Q: What does r²SCAN+rVV10 with HSE06 band edges give for a GaGeTe/MoSi$_{2}$N$_{4}$ heterobilayer (remark: this method failed a lab check: barrier for holes)?
A: The valence band offset of MoSi$_{2}$N$_{4}$ with respect to GaGeTe is -0.634 eV.

Task: estimate the r²SCAN+rVV10 result for the cubic Fe$_{3}$O$_{4}$(111)/rhombohedral Ti$_{5}$Al$_{2}$C$_{3}$(0001) interface.
Answer: work of separation 4.47 J m-2, closest atomic contact across the interface 1.89 Å and contact potential 0.79 eV

Task: estimate the r²SCAN+rVV10 result for the hexagonal Ta$_{2}$AlC(0001)/SnSe(111) (Cmcm) interface (remark: this method failed a lab check: work of separation).
Answer: work of separation 3.01 J m-2

Task: estimate the r2SCAN meta-GGA result for Ge(001) contacted by NbC.
Answer: interfacial energy γ 1.10 J m-2

Q: What does r²SCAN+rVV10 give for P63mc InN(11-20) on I-42d AgGaSe2(101)?
A: The work of separation is 1.12 J m-2, the closest atomic contact across the interface is 1.88 Å and the interfacial dipole energy is -0.27 eV.

Task: estimate the r²SCAN+rVV10 with HSE06 band edges result for F-43m GaN(110) on C2/m Ga2O3(100).
Answer: valence band offset of GaN with respect to Ga$_{2}$O$_{3}$ 2.22 eV and conduction band offset of GaN with respect to Ga$_{2}$O$_{3}$ 1.06 eV
Experimentally, the interface of GaN with Ga2O3 has a valence band offset of 1 eV (GaN's edge is the higher, electron-beam evaporated Ga2O3, XPS) and a conduction band offset of 0.1 eV (Ga2O3's edge is the higher, polycrystalline Ga2O3, by oxidation, XPS Kraut method).

Task: estimate the r²SCAN+rVV10 with HSE06 band edges result for monolayer BiOCl contacted by Pb(100) (remark: this method failed a lab check: a barrier's change between two contacts, against spectra).
Answer: barrier height Φ$_{Bp}$ 3.833 eV

Task: estimate the r2SCAN meta-GGA result for YSn3 on SiGe(110).
Answer: interfacial energy γ 0.34 J m-2

Task: estimate the r²SCAN+rVV10 with HSE06 band edges result for a tetragonal MnIr(110) contact on tetragonal Ba$_{3}$TiS$_{5}$(001) (remark: this method failed a lab check: a barrier's change between two metals on one substrate).
Answer: barrier height Φ$_{Bn}$ 0.80 eV and barrier height Φ$_{Bp}$ 1.40 eV

Task: estimate the r²SCAN+rVV10 result for the orthorhombic SrHfO$_{3}$(001)/fcc Ni(110) interface (remark: this method missed its lab check).
Answer: film ε$_{∞}$,zz (z along the surface normal) 4.13

Task: estimate the r²SCAN+rVV10 result for Al(111) on a CeO$_{2}$(110) substrate (remark: this method failed its lab check).
Answer: work of separation 1.76 J m-2, min(W$_{sep}$, 2γ_metal) 1.76 J m-2 and contact angle (CA) 45 deg

Task: estimate the r²SCAN+rVV10 result for Re(0001) on a NbC(110) substrate.
Answer: work of separation 5.51 J m-2, min(W$_{sep}$, 2γ_metal) 5.51 J m-2, contact angle (CA) 44 deg and interfacial spacing d 2.04 Å

Task: estimate the r²SCAN+rVV10 with HSE06 band edges result for Pt(001) on a CdF$_{2}$(110) substrate.
Answer: barrier height Φ$_{Bn}$ 1.65 eV

Q: What does r²SCAN+rVV10 with HSE06 band edges give for a cubic Si(110)/columbite MgNb$_{2}$O$_{6}$(100) junction?
A: The valence band offset of Si with respect to MgNb$_{2}$O$_{6}$ is 3.27 eV and the conduction band offset of Si with respect to MgNb$_{2}$O$_{6}$ is -0.79 eV.

Task: estimate the r2SCAN meta-GGA result for the GaN/a-La$_{0.9}$Zr$_{0.1}$O$_{1.13}$N$_{0.28}$ interface (remark: a learned potential made the glass).
Answer: gate dielectric density 5.841 g cm⁻³ and high-frequency dielectric constant of the insulator 4.698

Q: What does r²SCAN+rVV10 with HSE06 band edges give for Co(0001) on KBr(001) (rock salt structure)?
A: The barrier height Φ$_{Bn}$ is 2.28 eV.